Task: estimate the r2SCAN meta-GGA result for tetragonal Ti2VCo3H5 (space group P4/nmm).
Answer: shear modulus 74 GPa and Young's modulus 195 GPa

Q: What does r2SCAN meta-GGA give for tetragonal Hf2W3Tc2Zn (space group P4/mmm)?
A: The shear modulus is 113 GPa and the Young's modulus is 288 GPa.

Q: What does r2SCAN+U give for monoclinic Na2CrReO6 (space group P21/c)?
A: The net magnetic moment is 0.00 μB per atom.

Q: What does r2SCAN+rVV10 give for AgAuBr3 (space group C2/m)?
A: The bulk modulus is 14 GPa.

Q: What does r2SCAN+rVV10 give for NbP2 (space group P21/c) (no spin)?
A: The formation energy is -0.59 eV per atom.

Task: estimate the DFT (PBEsol) result for hexagonal Ti3Mn5Al (space group P63/mcm).
Answer: density 6.51 g/cm³, energy above competing phases 11 meV/atom and states at Fermi level 1.04 per eV per atom

Q: What does r2SCAN meta-GGA give for a (02-21)-oriented surface of rhombohedral (CO2)3(Cl2) (space group R-3c)?
A: The ionization potential is 7.66 eV.

Q: What does r2SCAN meta-GGA give for triclinic TlRuO4 (space group P1) (remark: the magnetic order is undecided)?
A: The largest atomic moment is 1.35 μB, the magnetisation is 0.06 T, the size of the spin polarisation at Fermi level is 32 % and the lead of parallel spins over the best other order is -77 meV per magnetic atom.